Task: estimate the r2SCAN+rVV10 result for dried amorphous SiO2 with strained, exposed Si sites, 1.4 free OH/nm² and adsorbed Cl2 (coverage 0.69 per nm², intact) (remark: one small patch, and a learned potential made the glass; the surface is metastable, as it has a lower form).
Answer: d_min(Cl_ads···O_surf), nonbonded 2.67 Å and largest Cl-Cl bond length change upon adsorption 0.023 Å